Calculations on a Si dangling bond (backed by three O) with added F near the interface of SiO2 on Si(001) (model 4) (distance from interface 1 into the amorphous SiO₂: 3.3 Å) with HSE06 hybrid DFT (remark: one site in one model; its depth differs with its charge; the site was built around H, so may be tight; a lower structure may be missing; not checked against measurements) yield a binding energy (positive if bound) relative to interstitial F 6.4 Å into the amorphous SiO2 (Fermi level at the VBM of Si) of 4.00 eV and a binding energy (positive if bound) relative to interstitial F 6.4 Å into the amorphous SiO2 (Fermi level at mid-gap of Si) of 4.00 eV.